{"compound": "TaW₂Mo₂", "space_group": "I4/mmm", "method": "r2SCAN meta-GGA", "volume per atom [Å3/atom]": 16.1}
{"compound": "RbY₃(CN₂)₅", "space_group": "C2/c", "method": "r2SCAN meta-GGA", "computed bandgap [eV]": 3.62}
{"compound": "CoNi2Al3Si4", "space_group": "I4/mmm", "system": "(211) surface, no spin", "method": "r2SCAN meta-GGA", "E_vac − E_F [eV]": 4.45}
{"compound": "Co2O3", "space_group": "C2/m", "system": "(100) surface", "method": "r2SCAN+U", "surface energy [J m-2]": 1.05}
{"compound": "Ca₂Cu₆Pt₇AuO₂₄", "space_group": "P-1", "method": "r2SCAN+U", "bulk modulus B_0 [GPa]": 211}
{"compound": "Cs₁₆Li₁₆Co₇O₂₈(PO₄)", "space_group": "P1", "method": "r2SCAN+U", "remark": "the magnetic order is undecided", "net magnetization [Bohr magnetons per atom]": 0.06}
{"compound": "Na2BiS2", "space_group": "P-1", "method": "DD-r2SCANH with spin-orbit coupling", "computed bandgap [eV]": 1.96}
{"compound": "Pt₂CuSn₄", "space_group": "R-3m", "method": "r2SCAN meta-GGA", "bulk modulus B_0 [GPa]": 105}
{"compound": "Sc₅O₃N₃", "space_group": "Cmcm", "method": "r2SCAN meta-GGA", "bulk modulus B_0 [GPa]": 192}
{"compound": "NiCuH", "space_group": "P4/mmm", "method": "HSE06 hybrid DFT", "computed bandgap [eV]": 0.00}
{"compound": "nickel tellurite (NiTeO₃)", "space_group": "P6₃", "method": "r2SCANh", "volume per atom [Å3/atom]": 14.1}
{"compound": "LiMg₂AlTeSe₃", "space_group": "Pmn2₁", "method": "HSE06 hybrid DFT", "computed bandgap [eV]": 3.65}
{"compound": "La₃Bi₅O₁₂", "space_group": "P-1", "method": "r2SCAN+U", "net magnetization [Bohr magnetons per atom]": 0.00}
{"compound": "TiNiGe", "space_group": "Pnma", "system": "interstitial O", "method": "r2SCAN meta-GGA", "binding energy E_b of one inserted O atom [eV]": 1.62, "ΔV on adding one O atom [Å3]": 9.0, "Δμ_tot of the cell upon incorporation of a single O atom [μB]": 0.00}
{"compound": "CaGe₂O₅", "space_group": "Cmce", "method": "r2SCAN meta-GGA", "computed bandgap [eV]": 3.15}
{"compound": "Hf₆C₅H", "space_group": "C2/m", "method": "r2SCAN meta-GGA", "enthalpy of formation [eV/atom]": -1.02}
{"compound": "YCoC", "space_group": "P42/mmc", "method": "r2SCAN meta-GGA", "bulk modulus B_0 [GPa]": 136}
{"compound": "NaYZn(SO₄)₃", "space_group": "R3c", "method": "r2SCAN meta-GGA", "net magnetization [Bohr magnetons per atom]": 0.00}
{"compound": "W2Re3O2N8H5", "space_group": "Cm", "method": "r2SCAN+rVV10", "ρ_calc [g/cm³]": 9.77, "crystal binding energy relative to isolated atoms [eV/atom]": 5.47}
{"compound": "Nb₂FeAl₃", "space_group": "R-3m", "method": "r2SCAN meta-GGA", "highest Γ-point phonon frequency without LO–TO splitting [cm-1]": 557}
{"compound": "Mg₃₅Mn₄GeO₄₀", "space_group": "C2/m", "method": "r2SCAN+U", "modulus of rigidity (G) [GPa]": 119, "E [GPa]": 288}
{"compound": "Sc₂ZnTe", "space_group": "Cmcm", "method": "r2SCAN meta-GGA", "modulus of rigidity (G) [GPa]": 32, "E [GPa]": 82}
{"compound": "scandium digermanide (ScGe₂)", "space_group": "Cmcm", "system": "(010) facet", "method": "r2SCAN meta-GGA", "surface energy [J m-2]": 1.28}
{"compound": "In₇Zr₁₀N₁₅", "space_group": "P-3m1", "method": "DFT (PBEsol)", "ρ_calc [g/cm³]": 6.63, "energy relative to competing phases [meV atom⁻¹]": 47, "D(E_F) [per eV per atom]": 0.10}